{"formula": "Al2MnTa", "sg": "P4/mmm", "xc": "PBEsol", "remark": "doubtful", "Fermi-surface average of v_F [10⁵ m/s]": 3.499}
{"formula": "RhTa", "sg": "P4/nmm", "xc": "vdW-DF3-opt1", "remark": "doubtful", "Fermi-surface average of v_F [10⁵ m/s]": 3.948}
{"formula": "omega-phase Ti", "case": "uniaxial [0001] strain of -0.5%", "xc": "HSE06", "Fermi-surface average of v_F [10⁵ m/s]": 2.245, "E(ε) − E(0) [meV/atom]": 0.374, "σ_uniaxial (tensile > 0) [GPa]": -1.524}
{"formula": "HfN", "sg": "P63/mmc", "case": "-2.25% uniaxial deformation along [0001], cell otherwise fixed", "xc": "PBEsol", "remark": "doubtful", "Fermi-surface average of v_F [10⁵ m/s]": 5.162}